We ran r2SCAN+rVV10 on monoclinic NiRuTaTe2 (P2_1, No. 4) and found that its theoretical density is 9.71 g/cm³, its atomization energy per atom is 5.35 eV/atom and its DOS at the Fermi level is 0.515 per eV per atom.
We ran r2SCAN meta-GGA on rock-salt TiC (Fm-3m) and found that its theoretical density is 4.91 g/cm³, its atomization energy per atom is 7.13 eV/atom and its DOS at the Fermi level is 0.124 per eV per atom. Experiment gives it a density of 4.94 g/cm³ (cubic, single crystal, 298 K) and a cohesive energy of 1370 kJ/mol, or 7.1 eV per atom (B1).
When tetragonal Sr2NiCoO6 (I4/mmm, No. 139) is calculated with r2SCAN+U, the theoretical density is 5.77 g/cm³, the energy relative to competing phases is 105 meV/atom and the DOS at the Fermi level is 0.37 per eV per atom.
We ran DFT (PBE) on orthorhombic thallium(I) metavanadate (TlVO3) (Pbcm, No. 57) and found that its theoretical density is 5.59 g/cm³, its energy relative to competing phases is -4 meV/atom and its atomization energy per atom is 5.32 eV/atom. Experiment gives TlVO3 (Pbcm) a density of 6.09 g/cm³ (290 K).